Calculated properties

Bi2Se2S (space group P2/m) was studied in PBEsol+D3 (remark: doubtful: it includes the strain energy of another functional's geometry), where its E_mix (ref. Bi₂S₃ and Bi₂Se₃, both R3̄m) equals 9.852 meV/atom.

Within DFT-LDA, Bi2SeS2 (space group Pm) (remark: doubtful: it includes the strain energy of another functional's geometry) is found to have an E_mix (ref. Bi₂S₃ and Bi₂Se₃, both R3̄m) of 11.32 meV/atom.